DFT results

compound	space group	case	functional	resistivity ρ at 300 K [uOhm cm]
ZrWIr6	P-6m2	-	DFT (r2SCAN)	11.0
Ti4TaW3Al2	P4mm	-	DFT (PBEsol)	35.3
Ag5Sn	R32	-	DFT (PBEsol)	9.0
CaLaSi4	I-4m2	on the lattice of SrCaSi4	DFT (r2SCAN)	34.3
LaHfP2	R-3m	on the lattice of SrHfP2	DFT (PBEsol)	19.0
Ag2Ni3As	R-3m	-	DFT (r2SCAN)	23.5
Sc4Al3	P6/mmm	-	DFT (r2SCAN)	46.9
CHfN3Zr3	Amm2	-	DFT (r2SCAN)	15.4
C2Ti3	R-3c	-	DFT (r2SCAN)	63.2
PtRh	Pmmn	-	DFT (r2SCAN)	10.4
Hf2Zr3MoN6	P-62m	-	DFT (PBEsol)	36.6
HfMo2Ta	Fm-3m	-	DFT (r2SCAN)	12.7